First-principles data

trigonal YGe₂SbTe₅ in P3m1, #156, at 1 GPa / HSE06@PBE / calculated Eg^dir 0.714 eV
cubic PbRuO₃ in Pm3̄m, #221 / PBE / crystal density 9.306 g/cm^3 / mean nearest-neighbor separation 2.161 Å / lattice constant a 3.991 Å / average distance from the Pb site to its 12 nearest neighbors 2.822 Å
orthorhombic Hf₃Co₄Ni₂Si₆ in F222, #22, +1% biaxial strain in the (001) plane / PBEsol / electronic density of states near the Fermi level (within about 0.4 eV) 0.634 states/eV per atom / strain-induced change in total energy 3.194 meV/atom / average in-plane stress (σxx + σyy)/2 (tensile > 0) 3.836 GPa
rhombohedral Li₃Fe₃TeO₈ in R3̄m, #166, +1.6% uniaxial strain along [0001], other dimensions held / r2SCAN+rVV10 / total magnetic moment per atom 0.87 μ_B/atom